Calculated properties

- α-cristobalite SiO2 (space group P41212), (100) surface, 7.6 Å film: DFT (PBE) ionization potential 7.99 eV [lab value: SiO2 (amorphous): ionisation energy = 9.4 eV]
- GaSe, sheet: DFT (PBEsol) electron affinity 4.11 eV